Simulation summary

formula, symmetry, case, functional, Seebeck coefficient at 900 K (doping 1e+18 per cm³) [μV/K], Seebeck coefficient at 900 K (doping 1e+19 per cm³) [μV/K], Seebeck coefficient at 900 K (doping 1e+20 per cm³) [μV/K], Seebeck coefficient at 900 K (doping 1e+21 per cm³) [μV/K]
K2Cd2O3, "P2_1/c, No. 14", holes, HSE06 + spin-orbit coupling, 769, 571, 374, 189
NaPb2IO6, "P2_1/c, No. 14", electrons, r2SCAN + spin-orbit coupling, -708, -510, -316, -149